DFT results

crystal, symmetry, theory, "near-Fermi-level density of states (DOS, window half-width ≈ 0.2 eV) [states/eV per atom]", average Fermi velocity [10⁵ m/s]
AuCu, I41/amd, HSE06 hybrid DFT, 0.221, 14.07